First-principles data

r2SCAN+rVV10 on rev-vdW-DF2 geometries run on Si(111) surface whose outermost atoms are each bonded to one terminal H, ordered monolayer of the alkene C4H8 (Si-H* + R-CH=CH2 → Si-CH2CH2R*, R = ethyl), 3.91 molecules per nm², 2 per cell (remark: not checked against measurements) finished: energy change per molecule on reaction of the gas with the uncoated surface (negative if energy is released) = -1.63 eV
r2SCAN+rVV10 run on rock salt GaN with In on 16.7% of the cation sites, stress-free, one quasi-random Ga40In8N48 cell (remark: not checked against measurements) finished: a-axis lattice constant = 4.296 Å
rev-vdW-DF2 run on CH2CH2CH2CHCH ring adsorbed on Rh(211) finished: ΔZPVE on adsorption = -0.02 eV, net Bader charge of the adsorbate = -0.09 e, ΔΦ upon adsorption (1 adsorbate per 1.07 nm²) = -0.63 eV, highest harmonic wavenumber of the adsorbate = 3048 cm-1
DD-r2SCAN run on B4 ZnO, N–vacancy defect pair (N_O–V_Zn), in its lowest form at each charge (remark: not checked against measurements) finished: ΔV_rel (q = -2, EF = EV) = 2.7 Å^3, relaxation volume for q = -2, EF at the CBM = -2.3 Å^3, linear strain dependence of the formation energy under in-plane biaxial tension on (001), defect charge -2, Fermi level pinned at the valence band edge = -16 meV/%, strain sensitivity of the defect formation energy under [100] uniaxial tensile stress, signed minimum over orientations (q = -2, Fermi level at VBM) = -19 meV/%, maximum strain derivative of the defect formation energy over orientations, uniaxial tension along [100], charge state -2, Fermi level at the VBM = 3 meV/%
ωB97M-V//ωB97X-D3(BJ) run on gaseous BF2(OH), name: difluoro(hydroxy)borane finished: O 2p AO contribution to the ionized MO (vertical ionization) = 81 %, F 2p AO contribution to the ionized MO (vertical ionization) = 16 %, root-mean-square (RMS) radius of the orbital from which the electron is removed in vertical ionization = 1.2 Å
r2SCAN+rVV10 run on short-circuited SrNbO3/PbZr0.5Ti0.5O3/SrNbO3 (001) capacitor with a tetragonal P4mm film and NbO2-terminated electrodes, 17 cation planes thick, ending in PbO, ordered alloy, cubic perovskite SrNbO3 strained to fit the film, abrupt single-domain model (remark: not checked against measurements) finished: out-of-plane strain εzz in the middle of the film (vs. bulk at the same in-plane lattice constants) = -0.4 %, average out-of-plane polar off-centering of cations relative to anions in the bulk = 0.42 Å
ωB97X-D3(BJ) run on the gas-phase silylation WOCl4 + Si2H6 → WO(SiH3)Cl3 + SiH3Cl finished: newly formed W–Si bond distance in product 1 = 2.57 Å, MBO of the newly formed W–Si bond in product 1 = 0.90, W Hirshfeld charge (first product) = 0.58 e, r(Si–Cl) for the bond formed in the second product = 2.05 Å, Mayer bond index for the Si-Cl bond formed in the second product = 1.13, partial atomic charge of silicon in the second product (Hirshfeld method) = 0.34 e
PBE0-D3(BJ)//ωB97X-D3(BJ) run on gaseous CH3CHF, name: 1-fluoroethyl radical (remark: this method's mean absolute error is over its lab check's limit) finished: adiabatic EA = -0.13 eV